First-principles data

- amorphous SiO2 surface with an OH density of 4.1 nm⁻², reaction O-H* + AsH3 → O-AsH2* + H2, in-plane cell area 1.45 nm², pressure of the gas 10 Pa: transition-state theory on ωB97M-V//r²SCAN+rVV10 (remark: r2SCAN+rVV10 missed its lab check on sticking probabilities; one patch of a glass that a learned potential made; the slab has a lower form; with estimated vibrations) common logarithm of the net per-site reaction rate in s⁻¹ at 150 °C, competition from other reactions ignored -27.5, common logarithm of the net per-site reaction rate in s⁻¹ at 250 °C, competition from other reactions ignored -21.9, common logarithm of the net per-site reaction rate in s⁻¹ at 350 °C, competition from other reactions ignored -18.1, common logarithm of the net per-site reaction rate in s⁻¹ at 450 °C, competition from other reactions ignored -15.4